Simulation summary

RPBE//rev-vdW-DF2 gives the MoSi<sub>2</sub>(112) surface reaction Si<sub>3</sub>H<sub>8</sub>* → SiH<sub>3</sub>SiHSiH<sub>3</sub>* + H* (tetragonal structure, Si-terminated slab, 16.9 at./nm² of preadsorbed Si) (in-plane cell area 1.24 nm²) (remark: the layer has a lower arrangement that the search missed; the surface itself rearranges; counts from the reactant's rearranged layer) an E<sub>TS</sub> relative to the gas-phase reactant of 0.96 eV.